{"formula": "WC", "sg": "P-6m2, hexagonal", "case": "antimony atom occupying a carbon lattice site, chemical potentials bounded by the elemental phases or spontaneous vacancy formation, competing compounds not considered", "xc": "r²SCAN", "remark": "not checked against measurements", "solution energy (W-rich, Sb from bulk Sb) [eV]": 8.50, "solution energy (C-rich, Sb from bulk Sb) [eV]": 8.96}
{"formula": "gaseous Sc(MeCp)3", "case": "name: tris(methylcyclopentadienyl)scandium", "xc": "binary-encounter-Bethe (BEB) theory on G0W0 levels//ωB97X-D3(BJ)", "remark": "not checked against measurements", "total electron-impact ionization cross section at 8 eV [Å²]": 0.393, "total electron-impact ionization cross section at 10 eV [Å²]": 2.57, "total electron-impact ionization cross section at 12 eV [Å²]": 5.00, "total electron-impact ionization cross section at 15 eV [Å²]": 10.7, "total electron-impact ionization cross section at 20 eV [Å²]": 21.5, "total electron-impact ionization cross section at 30 eV [Å²]": 36.8}